When PtO (phase not stated) is measured, the band gap is 1.3 eV (anodic passive film on the metal). HSE06 gives tetragonal platinum(II) oxide a theoretical E_g of 1.0 eV.
r²SCAN gives Hf2N2S (Immm) a modulus of rigidity of 72 GPa and a Young's modulus E of 184 GPa.
r²SCAN, with independent particles predicts that Ir6Al2B (Fm-3m) has a k_film(365 nm) of 2.95 and a n_film(365 nm) of 2.40.
r²SCAN gives ScCoP (Pnma) a theoretical density of 5.46 g/cm³, a signed distance to the hull of all other phases (positive above) of -21 meV atom⁻¹, an E_coh of 5.20 eV/atom and a DOS at E_F of 0.30 per eV per atom.